DFT results

Pt$_2$Cu$_2$Al (I4/mmm, tetragonal) was studied in PET-OMat-S (machine-learned potential), where its volume equals 13.7 Å³/atom.
Within PBEsol, ordered LaAl$_{0.25}$Ga$_{0.75}$ (Cm, monoclinic) (biaxially strained by -1% in the (001) plane) is found to have a volume of 26.5 Å³/atom.